[EAM (force field)] (110) fcc Co surface, film 9.8 angstroms in thickness: surface energy γ = 2.59 J m⁻²; vs experiment: Co (Fm-3m): mean surface energy = 2.282 J/m² (high temperature, near melting point)
[r2SCAN+D4] KAg2AsO4 (space group I-42m), (100) surface, 5.9 Å film: surface energy γ = 0.51 J m⁻²
[DFT (PBEsol)] (001) tetragonal BaMoS₄ surface (space group I4₁/a), film 16.2 angstroms in thickness: surface energy γ = 0.18 J m⁻²
[r2SCAN+rVV10] (112̄0) trigonal PtNi₂CuAl₆ surface (space group P3m1), film 6.1 angstroms in thickness (remark: doubtful: it includes the strain energy of another functional's geometry): surface energy γ = 1.80 J m⁻²
[r2SCAN meta-GGA] (010) orthorhombic AlTaO₄ surface (space group Pbcn), film 16.9 angstroms in thickness: surface energy γ = 1.46 J m⁻²
[PET-OMAD-S (machine-learned potential)] (001) epsilon-FeSi-type NiSi surface, film 6.7 angstroms in thickness: surface energy γ = 1.02 J m⁻²
[PET-OMat-S (machine-learned potential)] Ni2GeSi (space group Pmm2), (110) surface, 9.1 Å film: surface energy γ = 0.79 J m⁻²
[DFT (PBEsol)] ScZn3 (space group P63/mmc), (0001) surface, 6.5 Å film: surface energy γ = 1.28 J m⁻²
[SevenNet-0 (machine-learned potential)] CoPt2Ni (space group Pmmm), (110) surface, 8.6 Å film: surface energy γ = 1.66 J m⁻²
[DFT (PBE)] (112̄0) hexagonal HfWN₂ surface (space group P6̄m2), film 7.4 angstroms in thickness: surface energy γ = 2.33 J m⁻²
[PET-MAD-S 1.6 (machine-learned potential)] (112̄0) hexagonal WN surface (space group P6₃mc), film 4.3 angstroms in thickness: surface energy γ = 1.60 J m⁻²
[MACE-MPA-0 (machine-learned potential)] (110) rock-salt BaTe surface, film 7.4 angstroms in thickness: surface energy γ = 0.54 J m⁻²
[DFT-LDA] (100) tetragonal V₃B₂ surface (space group P4/mbm), film 5.7 angstroms in thickness (remark: doubtful: it includes the strain energy of another functional's geometry): surface energy γ = 4.46 J m⁻²
[PET-OMat-S (machine-learned potential)] (001) B1 MgTe surface, film 11.9 angstroms in thickness: surface energy γ = 0.22 J m⁻²
[RPBE] (010) FeB-type TiSi surface, film 5.4 angstroms in thickness (remark: doubtful: it includes the strain energy of another functional's geometry): surface energy γ = 1.71 J m⁻²
[PET-MAD-S 1.6 (machine-learned potential)] (010) orthorhombic Zr₃CN₂ surface (space group Immm), film 4.6 angstroms in thickness: surface energy γ = 1.81 J m⁻²